Compound & Space group & Method & Remark & Effective mass of electrons [m_e] \\
\hline
Ca3BPO3 & P6_3/mmc, No. 194 & r2SCAN+D4 & - & 0.93 \\
Sc4TeSe5 & C2, No. 5 & PBEsol & doubtful & 1.16 \\
V2BiScO8 & I-4m2, No. 119 & HLE17 & - & 1.61 \\
IrRbLiKH6 & F-43m, No. 216 & r2SCAN & - & 0.49 \\
NbLu2LiO6 & R3, No. 146 & PBEsol & doubtful & 2.67 \\
InKO2 & P-3m1, No. 164 & PBEsol & - & 0.30 \\
Cu2BeMgF8 & P-1, No. 2 & HISS & doubtful & 9.14 \\
GaBiSe & P21/m & r2SCAN+D3(BJ) & doubtful & 0.28 \\